Simulation summary

| crystal | symmetry | system | method | remark | result |
|---|---|---|---|---|---|
| amorphous phase of InGaZnO4 (3 K/ps quench) | - | O atom (neighbours Ga at 1.87 Å (which has 4 O), Ga at 1.91 Å (5 O), Zn at 2.15 Å (4 O), Zn at 2.24 Å (3 O); 3.17 Å from the defect) at an O vacancy (charge 0; the missing O was bonded to 1 Ga and 3 Zn; nearest metals Ga at 1.6 Å, Zn at 1.8 Å, Zn at 1.8 Å, Zn at 3.1 Å and Ga at 3.4 Å) | LAK ΔSCF on r2SCAN geometries | not checked against measurements; a learned potential made the glass | ΔEB(O 1s) with respect to the pristine-film O average 1.00 eV |
| the reaction CH2CNC* → CH2C* + CN* on Ir(111) | - | - | RPBE//rev-vdW-DF2 | not checked against measurements | reaction energy with each species adsorbed separately -0.57 eV |
| α-quartz SiO2 | P3221 | Mg on Si's site next to N on O's site, charge +2, spin 1/2, about C1 symmetry, nucleus: Mg with 4 O at 1.82 to 2.14 Å, part of the defect, 2.88 Å from the atom with the most spin | PBEsol on HSE06 geometries | - | Voronoi spin population of the atom 0.006 electrons |
| amorphous In-Ga-Zn oxide (In:Ga:Zn = 5:1:6) | - | O atom (bonded to 4 In at 2.06 to 2.44 Å), defect-free, quenched sample 2 | LAK on r2SCAN geometries | such values missed their lab check; a learned potential made the glass | ¹⁷O C_Q -1.20 MHz |
| Si3H8 adsorption on Si-terminated MnP-type RhSi(011), axes ordered b < a < c | - | - | rev-vdW-DF2 | some starts fell apart, so it may be short-lived | shortest adsorbate-to-substrate Si–Rh bond distance 2.35 Å; minimum Si-Si bond length between adsorbate and surface 2.56 Å; shortest adsorbate-to-substrate H–Rh bond distance 1.66 Å; shortest adsorbate-to-substrate H–Si bond distance 1.72 Å; longest silicon-hydrogen bond length in the adsorbate 1.88 Å; largest Si-Si bond length inside the adsorbate 2.37 Å |
| boron nitride | F-43m | Mo interstitial defect | r2SCAN with HSE06 band edges | a lower state may be missing; not converged with the cell's size; less sure for a partly filled d or f shell; a charge may not be stable; the host's gap may be too narrow | (0/2-) level relative to the valence band maximum 5.59 eV; (0/2-) level's depth below the conduction band minimum 0.20 eV |
| initially bare ZrO2(-111) (monoclinic phase) + 3.0 HCl/nm² adsorbed | - | surface unit cell of 1.33 nm² | r2SCAN+rVV10 | from a provisional projection | ICOHP_avg,before of retained Zr–O back bonds for surface Zr that ends up bonded to 1 added Cl -4.39 eV; average Zr-O back-bond ICOHP after surface modification (unbroken bonds, surface Zr with 1 added Cl) -4.09 eV |
| CH3Cl/NiAl(110) with mixed Al/Ni termination | - | - | rev-vdW-DF2 | this method missed its lab check on binding energies | Gibbs free energy change on adsorption (harmonic) at 200 °C and 10 Pa 0.70 eV; Gibbs free energy change on adsorption (harmonic) at 300 °C and 10 Pa 0.90 eV; Gibbs free energy change on adsorption (harmonic) at 400 °C and 10 Pa 1.10 eV |
| bixbyite indium sesquioxide | Ia-3 | Sb replacing In, charge +2, on the In site with 6 O at 2.18 Å, atom: In with 6 O at 2.10 to 2.33 Å, 3.4 Å from the defect | PBEsol ΔSCF on r2SCAN geometries | such values missed their lab check, which had only other elements | In 3d binding energy shift with respect to the corresponding site in the pristine bulk 0.82 eV; In 3d core-level binding energy shift relative to the average over In sites in the perfect crystal 0.83 eV |
| gas-phase ion-pair formation e⁻ + tBuCHO → (CH3)3CCO⁺ + H⁻ + e⁻ | - | parent molecule: 2,2-dimethylpropanal | ωB97M-V//ωB97X-D3(BJ) | not checked against measurements | thermochemical threshold Eth(0 K) 9.40 eV |
| H_i near the o-Hf0.5Zr0.5O2(100)/a-SiO2 interface | - | z = 2.7 Å into a-SiO2 (z = 0 at interface 2), nearest bonded atoms 1 O at q = +1, 1 Si and 1 Zr at q = -1 | r2SCAN | one site in one model; its depth differs with its charge; the same calculation in HSE06 missed its lab check | position of the +1/-1 level above the valence-band top of orthorhombic Hf0.5Zr0.5O2 3.70 eV |
| silicon dangling bond backed by one germanium, one oxygen and one silicon atom near the interface of HfO2/SiO2 on Si0.5Ge0.5(001) strained to the silicon lattice | - | 0.4 Å into the Si0.5Ge0.5 from interface 4, the lower (001) face of Si0.5Ge0.5 against SiO2, total charge 0, reaction: Si• + H2 → Si-H + H | r2SCAN+rVV10 + transition-state theory with a kT/h prefactor | one path at one site in one model; the released atom ends up bonded, not free; the same calculation in HSE06 missed its lab check | log10 of the zero-point-energy-corrected forward reaction frequency in Hz (s⁻¹) at 125 °C 2.2; log10 of the zero-point-energy-corrected forward reaction frequency in Hz (s⁻¹) at 400 °C 6.8 |
| w-GaN:Lu with Lu at 16.7% of cation sites | - | (0001)-oriented film at +2% biaxial strain, single Ga40Lu8N48 special quasirandom structure | r2SCAN+rVV10 | not checked against measurements | k_t² 9.2 % |
| gaseous MoCl3(NCMe)2⁺ | - | cation of: bis(acetonitrile)trichloromolybdenum | ωB97M-V//ωB97X-D3(BJ) | - | spin multiplicity of the ground state 3 |
| amorphous Ga-Zn oxide (Ga:Zn = 2:1) | - | O atom (of a hydroxyl; neighbours Zn at 1.91 Å (which has 4 O), Zn at 1.95 Å (4 O), Zn at 2.07 Å (4 O); H at 1.017 Å; 1.02 Å from the defect) at interstitial H (charge +1; as a hydroxyl; nearest metals Zn at 2.2 Å, Zn at 2.4 Å, Zn at 2.5 Å, Ga at 2.7 Å and Zn at 2.9 Å) | HSE06 ΔSCF on r2SCAN geometries | a learned potential made the glass; without the cell's charged background, about 0.2 eV higher per unit of positive charge | ΔEB(O 1s) with respect to the pristine-film O average 1.23 eV |
| alpha-arsenic(III) telluride | - | Si replacing Te, at the 4i position with 3 As nearest neighbours at 2.82 Å on average | DD-RSH-CAM | a further charge may be stable; a lower state may be missing; this method missed its lab check | highest stable defect charge state 0.00 e; lower end of the stable charge-state range -2 e |
| gaseous Ru(dmp)2 | - | dmp: 3-dimethylaminopropyl | ωB97M-V//PBE0-D3(BJ) | - | ground-state spin multiplicity 1 |
| *CHCHCC → *C2H2 + *C2 on the Si-terminated (111) facet of CoSi2 | - | - | rev-vdW-DF2 | this method missed its lab check | energy barrier for the surface reaction from the adsorbed initial state 1.03 eV |
| the gas-phase dissociative ionization e⁻ + CF2=CFCH=CH2 → CF2CFCHCH⁺ (rearranged) + H + 2 e⁻ | - | parent molecule: 1,1,2-trifluoro-1,3-butadiene | CCSD(T)//ωB97X-D3(BJ) | - | thermochemical threshold Eth(0 K) 12.12 eV |
| antiperovskite Ti3InC | - | crystal structure from r2SCAN | r2SCAN+SOC + Boltzmann transport with a constant mean free path | the same calculation in r2SCAN missed its lab check | nH(295 K) from the magnitude of the mean Hall coefficient 2.81 ×10²² cm⁻³; Hall mobility per nm of mean free path at 295 K 1.34 cm² V⁻¹ s⁻¹ |
| OH-terminated a-TiO2 (4.1 groups/nm²) following O–H* + Ru(C5H4C2H5)2(g) → O–Ru(C5H4C2H5)* + C5H5C2H5(g) | - | H2 adsorbed, 1.46 nm² surface unit cell | rev-vdW-DF2//r2SCAN+rVV10 | not checked against measurements; includes a rearrangement of the surface; one patch of a glass that a learned potential made; the adsorbed molecule has a nearly broken bond | adsorption energy of the intact molecule, negative when bound -0.22 eV |
| interfacial W in the Mo(110)/Si3N4(0001) coincidence interface (beta polymorph of Si3N4) | - | 1.05 nm² of interface per solute atom, surface cell ratio 15:2, relative rotation 19.5°, residual Si3N4 strain 3.6% / 1.5% | r2SCAN | not checked against measurements; an idealized interface, with no sites tried inside the Si3N4 | ΔE_seg for the most stable segregation site, bulk Mo substitutional reference (negative = attractive) -0.02 eV |
| HfZrO4 | P-1 | interstitial As, an ordered alloy | HSE06 | a lower state may be missing; the host's gap may be too narrow; this method missed its lab check | (3+/+) level relative to the valence band maximum 3.02 eV; (3+/+) level's depth below the conduction band minimum 2.43 eV; (+/-) level relative to the valence band maximum 4.16 eV; (+/-) level's depth below the conduction band minimum 1.29 eV; (-/3-) level relative to the valence band maximum 4.42 eV; (-/3-) level's depth below the conduction band minimum 1.02 eV |
| AlN(10-10) (initially clean) + 3.2 HBr(ads) per nm² | - | surface unit cell of 0.93 nm² | r2SCAN+rVV10 | - | broken backbonds per supercell 0.0 |